Computed values

Q: What does HSE06 on r²SCAN geometries give for an O atom (bonded to 3 In; 2.91 Å from the defect) at an O vacancy holding one H (charge -1; as H on metal; the missing O was bonded to 3 In and 1 Ga; nearest metals In at 2.2 Å, In at 2.6 Å, Ga at 2.7 Å, In at 2.8 Å and In at 3.3 Å) in amorphous In-Ga-Zn oxide (In:Ga:Zn = 5:1:6) (remark: such values missed their lab check; a learned potential made the glass; it may ionize in a larger cell; metals trap two of the electrons, and in HSE06 such forms are almost never as stable as charge +1)?
A: The ¹⁷O quadrupolar coupling constant C_Q is 5.77 MHz.

Q: What does DFT-r2SCAN give for an O atom (bonded to 1 In and 2 Ga; 2.74 Å from the defect) at interstitial H (charge +1; as a hydroxyl; nearest metals Ga at 2.4 Å, Ga at 2.5 Å, Ga at 2.6 Å, Ga at 2.8 Å and Ga at 3.1 Å) in amorphous In-Ga mixed oxide with a molar In-to-Ga ratio of 1:5 (remark: such values missed their lab check; a learned potential made the glass; includes a lasting rearrangement of the glass)?
A: The ¹⁷O quadrupolar coupling constant C_Q is 6.28 MHz and the quadrupolar asymmetry is 0.35.

Task: estimate the LAK on r²SCAN geometries result for an O atom (bonded to 3 Ga at 1.85 to 1.99 Å) in amorphous InGaZnO_x (In/Ga/Zn molar ratio 3/1/1) (defect-free quenched configuration #7) (remark: such values missed their lab check; a learned potential made the glass).
Answer: ¹⁷O quadrupolar coupling constant C_Q 4.73 MHz

Q: What does LAK on r²SCAN geometries give for an O atom (bonded to 4 In at 2.06 to 2.25 Å) in amorphous In-Zn mixed oxide with a molar In-to-Zn ratio of 1:2 (defect-free quenched configuration #6) (remark: such values missed their lab check; a learned potential made the glass)?
A: The ¹⁷O quadrupolar coupling constant C_Q is -2.63 MHz.

Task: estimate the LAK on r²SCAN geometries result for an O atom (bonded to 1 In, 1 Ga and 2 Zn at 1.87 to 2.16 Å) in amorphous InGaZnO_x (In/Ga/Zn molar ratio 1/1/2) (defect-free quenched configuration #8) (remark: such values missed their lab check; a learned potential made the glass; the sign means little, as η is near 1).
Answer: ¹⁷O quadrupolar coupling constant C_Q 2.95 MHz

Q: What does DFT-r2SCAN give for an O atom (bonded to 2 Ga and 1 Zn; 3.29 Å from the defect) at interstitial H (charge +1; as a hydroxyl; nearest metals Ga at 2.4 Å, Ga at 2.4 Å, Ga at 2.6 Å, Zn at 2.7 Å and Zn at 3.1 Å) in amorphous Ga-Zn mixed oxide with a molar Ga-to-Zn ratio of 5:1 (remark: such values missed their lab check; a learned potential made the glass)?
A: The ¹⁷O quadrupolar coupling constant C_Q is 4.37 MHz and the quadrupolar asymmetry is 0.19.

Task: estimate the HSE06 on r²SCAN geometries result for an O atom (bonded to 2 In and 1 Zn; 2.61 Å from the defect) at an O vacancy holding two H (charge 0; as two H on metals; the missing O was bonded to 3 In; nearest metals In at 2.1 Å, In at 2.2 Å, In at 2.2 Å, In at 3.0 Å and In at 3.4 Å) in amorphous In-Ga-Zn oxide (In:Ga:Zn = 4:1:1) (remark: such values missed their lab check; a learned potential made the glass).
Answer: ¹⁷O quadrupolar coupling constant C_Q 6.83 MHz

Q: What does LAK on r²SCAN geometries give for an O atom (bonded to 3 Ga; to 2 Ga without the defect; 3.14 Å from the defect) at an O vacancy (charge 0; the missing O was bonded to 3 Ga; nearest metals Ga at 1.4 Å, Ga at 1.7 Å, Ga at 2.3 Å, Ga at 3.0 Å and Ga at 3.6 Å) in amorphous Ga2O3 (remark: such values missed their lab check; a learned potential made the glass)?
A: The ¹⁷O quadrupolar coupling constant C_Q is 4.49 MHz.